DFT results

Q: What does r²SCAN give for Na3Ag3SbAs (space group R3m)?
A: The m_e* is 0.18 m₀.

Task: estimate the PET-OMat-S (machine-learned potential) result for Ga3AlPSb3 (space group Cm) (+2% biaxial strain in the (010) plane) (remark: without LO-TO splitting).
Answer: ω_max(Γ) 349 1/cm

Q: What does PET-OMAD-S (machine-learned potential) give for La2Ru2SiGe (space group Imma)?
A: The volume per atom is 21 A^3/atom.

Q: What does LAK give for PbSn3S4 (space group Cmmm)?
A: The enthalpy of formation is -0.5 eV per atom.

Task: estimate the GGA-PBEsol result for CrZnSn2O6 (space group R3).
Answer: magnetic moment per atom 0.3 μB/atom

Q: What does GGA-PBEsol give for Hg4SSeTe2 (space group I-42m)?
A: The volume per atom is 31 A^3/atom.

Q: What does BEEF-vdW give for Pd5InSb (space group P4/mmm)?
A: The near-Fermi-level density of states (DOS, window half-width ≈ 0.2 eV) is 0.222 states/eV per atom.

Q: What does r²SCAN+D3(BJ)-ATM give for Rb2NbSeBr3F2 (space group Fmm2) (remark: doubtful: it includes the strain energy of another functional's geometry)?
A: The enthalpy of formation is -2.1 eV per atom.

Task: estimate the SCAN result for Cu3Te2 (space group P4mm) (keeping the Ag3Te2 lattice) (remark: doubtful: a control may not isolate what it is meant to, or may not be quite as described).
Answer: near-Fermi-level density of states (DOS, window half-width ≈ 0.2 eV) 0.458 states/eV per atom

Task: estimate the r²SCAN+rVV10 result for Cs2PbBr4 (space group C2/m) ((010) plane strained biaxially by -2%).
Answer: volume per atom 38 A^3/atom

Q: What does TM give for L10 VPt?
A: The enthalpy of formation is -0.6 eV per atom.

Q: What does GGA-PBEsol give for AgLa2Y (space group I-4m2)?
A: The volume per atom is 28 A^3/atom.